Calculated properties

crystal	system	functional	remark	Al 2p core-level binding energy referenced to EF and calibrated against one experimental peak [eV]
amorphous Al2O3 between W(110) electrodes	mean line of the regular Al atoms 3 to 5.5 Å from the metal in the amorphous Al2O3 in a stack	LAK ΔSCF on r²SCAN geometries	one small model of the interface; the stack has a lower, rebuilt form; the oxide's binding energies are probably too high	75.51
sandwich of non-crystalline Al2O3 between TiN(001) slabs (oxygen content raised by 5.2 atoms per nm²)	added Al atom (bonded to 5 O at 1.84 to 2.02 Å and 1 N at 2.04 Å; 2.0 Å into the amorphous Al2O3 from the electrode's outer plane) at Al on Ti's site (2.0 Å into the amorphous Al2O3 from the electrode's outer plane) in a stack	LAK ΔSCF on r²SCAN geometries	atoms' shifts narrowly missed their lab check; one small model of the interface; the stack has a lower, rebuilt form; includes a wider rearrangement of the stack; atoms move off their sites; the oxide's binding energies are probably too high	74.52
sandwich of non-crystalline Al2O3 between TaN(001) slabs (oxygen content raised by 4.8 atoms per nm²)	mean line of the regular Al atoms 3 to 5.5 Å from the metal in the amorphous Al2O3 in a stack	PBEsol ΔSCF on r²SCAN geometries	one small model of the interface; the stack has a lower, rebuilt form; the oxide's binding energies are probably too high	75.38
amorphous HfO2 between Ti3AlC(001) electrodes	Al atom (bonded to 8 Ti at 2.85 to 3.13 Å and 1 Hf at 3.30 Å; 1.7 Å from the defect's centre; in the electrode's outer plane) at an O vacancy (1.8 Å into the amorphous HfO2 from the electrode's outer plane) in a stack	r²SCAN ΔSCF	atoms' shifts narrowly missed their lab check; one small model of the interface; the stack's own moments are left out	72.44
sandwich of non-crystalline HfO2 between TiN(001) slabs (oxygen content raised by 5.2 atoms per nm²)	added Al atom (bonded to 5 O at 1.76 to 1.92 Å; 3.1 Å into the amorphous HfO2 from the electrode's outer plane) at Al on Hf's site (3.1 Å into the amorphous HfO2 from the electrode's outer plane) in a stack	LAK ΔSCF on r²SCAN geometries	atoms' shifts narrowly missed their lab check; one small model of the interface; the stack has a lower, rebuilt form; includes a wider rearrangement of the stack; the oxide's binding energies are probably too high	73.98